First-principles data

With r2SCAN+rVV10, we obtain for NbVO4F2 [P1, no. 1] a ρ_calc of 4.11 g/cm^3, an energy relative to competing phases of 18 meV atom⁻¹ and an energy of cohesion of 5.99 eV/atom.

With r²SCAN, we obtain for Sr3LaWN5 [P1] a ρ_calc of 6.47 g/cm^3, an energy relative to competing phases of 162 meV atom⁻¹ and an energy of cohesion of 5.21 eV/atom.

With r2SCAN+rVV10, we obtain for CoCu2GeAs3 [P2/c, no. 13] a ρ_calc of 6.98 g/cm^3, an energy relative to competing phases of 241 meV atom⁻¹, an energy of cohesion of 3.72 eV/atom and a density of states at the Fermi energy of 0.35 per eV per atom.

Calculations on Ca3Ti2VN6 [P2_1/m, no. 11] (no spin) with r²SCAN yield a ρ_calc of 3.72 g/cm^3, an energy of cohesion of 5.61 eV/atom and a density of states at the Fermi energy of 0.152 per eV per atom.

With r²SCAN, we obtain for ZnTi2GeS6 [I4_1/amd, no. 141] a ρ_calc of 3.57 g/cm^3, an energy relative to competing phases of 47 meV atom⁻¹ and an energy of cohesion of 4.35 eV/atom.

With r²SCAN, we obtain for SrGaO [P21/m] a ρ_calc of 5.46 g/cm^3, an energy relative to competing phases of 71 meV atom⁻¹, an energy of cohesion of 4.42 eV/atom and a density of states at the Fermi energy of 0.13 per eV per atom.

With r²SCAN, we obtain for MnZrGeN3 [Pm, no. 6] a ρ_calc of 6.04 g/cm^3, an energy relative to competing phases of 85 meV atom⁻¹, an energy of cohesion of 5.39 eV/atom and a density of states at the Fermi energy of 0.10 per eV per atom.

Calculations on Sr2TeO5 [P21/c] with r²SCAN yield a ρ_calc of 5.39 g/cm^3, an energy relative to competing phases of 19 meV atom⁻¹ and an energy of cohesion of 4.82 eV/atom.

Calculations on TiGeMoS4 [P-1, no. 2] with r2SCAN+rVV10 yield a ρ_calc of 4.07 g/cm^3, an energy relative to competing phases of 151 meV atom⁻¹ and an energy of cohesion of 4.82 eV/atom.

With r²SCAN, we obtain for Ta2MnNi6Ga3 [I4/mmm, no. 139] a ρ_calc of 10.62 g/cm^3, an energy of cohesion of 4.99 eV/atom and a density of states at the Fermi energy of 0.516 per eV per atom.

Calculations on Ho3Co11B4 [P6/mmm] with r²SCAN yield a ρ_calc of 9.37 g/cm^3, an energy relative to competing phases of 33 meV atom⁻¹ and a density of states at the Fermi energy of 0.65 per eV per atom.

With r2SCAN+rVV10, we obtain for In3AsS6 [C2, no. 5] a ρ_calc of 4.60 g/cm^3, an energy relative to competing phases of 23 meV atom⁻¹ and an energy of cohesion of 3.55 eV/atom.

Calculations on La3ScGe3 [P2_1/c, no. 14] with r²SCAN yield a ρ_calc of 5.83 g/cm^3, an energy relative to competing phases of 38 meV atom⁻¹, an energy of cohesion of 4.85 eV/atom and a density of states at the Fermi energy of 0.07 per eV per atom.

With r²SCAN, we obtain for LiVWO6 [Cm, no. 8] a ρ_calc of 5.36 g/cm^3, an energy relative to competing phases of 29 meV atom⁻¹ and an energy of cohesion of 5.88 eV/atom.

With r2SCAN+U, we obtain for NbW3O8 [Imm2] a ρ_calc of 9.02 g/cm^3 and an energy relative to competing phases of 45 meV atom⁻¹.

Calculations on AgZnBSe3 [P2_1, no. 4] with r2SCAN+rVV10 yield a ρ_calc of 5.78 g/cm^3, an energy relative to competing phases of 40 meV atom⁻¹ and an energy of cohesion of 3.56 eV/atom.

Calculations on Ca4MgCo [F-43m, no. 216] with PBEsol yield a ρ_calc of 2.34 g/cm^3, an energy relative to competing phases of 116 meV atom⁻¹ and a density of states at the Fermi energy of 0.79 per eV per atom.

With r²SCAN, we obtain for Co2FeAl [Fm-3m] a ρ_calc of 7.36 g/cm^3, an energy relative to competing phases of -8 meV atom⁻¹, an energy of cohesion of 4.82 eV/atom and a density of states at the Fermi energy of 0.23 per eV per atom.

Calculations on wadsleyite (Mg2SiO4) [Imma, no. 74] with r²SCAN yield a ρ_calc of 3.47 g/cm^3, an energy relative to competing phases of 38 meV atom⁻¹ and an energy of cohesion of 5.82 eV/atom. In experiments on it, the density is 3.47 g/cm³ (wadsleyite, up to 3 wt% possible).

Calculations on Rh2Si2Se [P2_1/c, no. 14] with r2SCAN+rVV10 yield a ρ_calc of 6.68 g/cm^3, an energy relative to competing phases of 229 meV atom⁻¹, an energy of cohesion of 5.32 eV/atom and a density of states at the Fermi energy of 0.25 per eV per atom.

With r²SCAN, we obtain for Ba2Mg3O5 [Cmcm, no. 63] a ρ_calc of 4.91 g/cm^3, an energy relative to competing phases of 46 meV atom⁻¹ and an energy of cohesion of 5.18 eV/atom.

With r²SCAN, we obtain for Cu2TiO5 [Pnnm, no. 58] a ρ_calc of 4.55 g/cm^3, an energy relative to competing phases of 151 meV atom⁻¹ and an energy of cohesion of 4.82 eV/atom.

Calculations on GdSc3O6 [P6_3/m, no. 176] with r²SCAN yield a ρ_calc of 4.94 g/cm^3, an energy relative to competing phases of 37 meV atom⁻¹ and an energy of cohesion of 7.11 eV/atom.

With r2SCAN+U, we obtain for MnFe2O4 [P3m1, no. 156] a ρ_calc of 4.68 g/cm^3 and an energy relative to competing phases of 101 meV atom⁻¹. Measurements on MnFe2O4 (spinel, Fd-3m) find a density of 4.989 g/cm³ (calculated from cell).